DFT results

Y4TiF16 (space group P21) by r²SCAN+rVV10 → shear modulus of elasticity 27 GPa, Young's modulus 68 GPa
Fe2O5 (space group Imm2, no. 44) by r²SCAN+U → shear modulus of elasticity 47 GPa, Young's modulus 125 GPa
Sc3S4 (space group C2/m, no. 12) by DFT (r2SCAN) → shear modulus of elasticity 50 GPa, Young's modulus 122 GPa
Fe9Al13Ge2 (space group P2/m) by DFT (r2SCAN) → shear modulus of elasticity 107 GPa, Young's modulus 249 GPa
ZrLuO3F (space group Pc, no. 7) by DFT (r2SCAN) → shear modulus of elasticity 83.8 GPa, Young's modulus 217 GPa
SnZrN2 (space group R3m, no. 160) by r²SCAN+rVV10 → shear modulus of elasticity 35 GPa, Young's modulus 88 GPa
V3NaO6 (space group P2_1/c, no. 14) by DFT (r2SCAN) → shear modulus of elasticity 82 GPa, Young's modulus 209 GPa
Ti4Fe3RuRh3Sn4 (space group P-43m) by DFT (r2SCAN) → shear modulus of elasticity 63 GPa, Young's modulus 168 GPa